crystal, case, theory, remark, coverage-induced change in adsorption energy from the clean surface (positive if weaker) [eV]
AlH3(N(CH3)3) adsorbed on Mo(110) precovered with 2.3 (Cp) per nm², 1.75 nm² cell, RPBE//rev-vdW-DF2, the same calculation in rev-vdW-DF2 missed its lab check on clean surfaces; it may split as it lands; an adsorbed state may be short-lived; the clean surface's cell may differ in width, 0.82